BeZnGe2As4 (I-42m), Zn vacancy, in the growth that favours it most by r2SCAN with HSE06 band edges => E_form at the VBM (q = +2) 2.72 eV, E_form at the VBM (q = +1) 2.27 eV, E_form at the VBM (q = 0) 2.11 eV, E_form at the VBM (q = -1) 2.21 eV, E_form at the VBM (q = -2) 2.61 eV